Computed values

P-type conduction in SrSn2As2 [R-3m] was studied in r2SCAN+SOC (remark: The undoped crystal's own electrons and holes change the coefficient by 10 μV/K or more up to 10¹⁹ per cm³ at 300 K, up to 10²⁰ at 600 K and up to 10²⁰ at 900 K, and the second set's often at heavier doping and lower temperature too. Those values, of which some even have their sign reversed, hang on the gap, and on giving electrons and holes the same relaxation time. r2SCAN usually makes a gap too narrow. HSE06 gives these bands a gap of 0.03 eV), where its peak τ-scaled power factor σS²/τ at 300 K equals 5.5 ×10¹⁰ W/(m K² s), its peak τ-scaled power factor σS²/τ at 600 K equals 16 ×10¹⁰ W/(m K² s) and its peak τ-scaled power factor σS²/τ at 900 K equals 24 ×10¹⁰ W/(m K² s).
Conduction electrons in SiSeS [P21/c] was studied in r2SCAN+SOC, where its peak τ-scaled power factor σS²/τ at 300 K equals 24 ×10¹⁰ W/(m K² s), its peak τ-scaled power factor σS²/τ at 600 K equals 50 ×10¹⁰ W/(m K² s) and its peak τ-scaled power factor σS²/τ at 900 K equals 71 ×10¹⁰ W/(m K² s).